Computed values

TiTaO4 [Pc, monoclinic] by r2SCAN+U -> Ti 3d electron count per atom (filled states) 2.1, VBM-referenced center of mass of the occupied Ti 3d partial DOS -3.28 eV, Ta 5d electron count per atom (filled states) 2.3, VBM-referenced center of mass of the occupied Ta 5d partial DOS -6.29 eV, O 2p electron count per atom (filled states) 4.9, VBM-referenced center of mass of the occupied O 2p partial DOS -4.98 eV
K3CeU2O9 [P3m1] by HSE06 -> calculated band gap Eg 2.83 eV